{"compound": "PaSn4S7", "space_group": "Cm, monoclinic", "system": "119Sn Mössbauer spectrum", "method": "r²SCAN+rVV10", "mean isomer shift against CaSnO3 or SnO2 [mm/s]": 3.32}